Computed values

HSE06-D3//r²SCAN+rVV10 gives BuSH adsorbed on α-cristobalite SiO2(101) with 4.9 single silanols per nm² (0.61 intact molecules per nm²) (remark: the same calculation in r2SCAN+rVV10 missed its lab check) a binding energy to the surface (negative if bound) of -0.78 eV.

r²SCAN ΔSCF predicts that an In atom (neighbours O at 2.05, 2.10, 2.11, 2.16, 2.25 and 2.36 Å; nearest metal Ga at 3.00 Å) in a-In-Ga-O (cation ratio In:Ga = 1:5) (pristine, quenched model 1) (remark: not checked against measurements; a learned potential made the glass) has a ΔBE(In 3d) relative to the In mean in the defect-free film of -0.38 eV.

HSE06 on r²SCAN geometries gives an In atom (bonded to 5 O at 2.07 to 2.21 Å) in amorphous InGaZnO4 quenched at 3 K/ps (pristine, quenched model 5) (remark: such values missed their lab check, which had only other elements; a learned potential made the glass) an indium-115 quadrupolar coupling C_Q of 290 MHz.

LAK ΔSCF on r²SCAN geometries predicts that an O atom (neighbours In at 2.17 Å (which has 6 O), In at 2.20 Å (3 O), In at 2.23 Å (6 O), In at 2.34 Å (6 O); 3.5 Å from the defect) at an O vacancy (charge 0; the missing O was bonded to 3 In; nearest metals In at 1.7 Å, In at 1.8 Å, In at 2.8 Å, In at 3.3 Å and In at 3.7 Å) in a-In-Zn-O (cation ratio In:Zn = 2:1) (remark: not checked against measurements; a learned potential made the glass) has a ΔBE(O 1s) relative to the O mean in the defect-free film of -0.33 eV.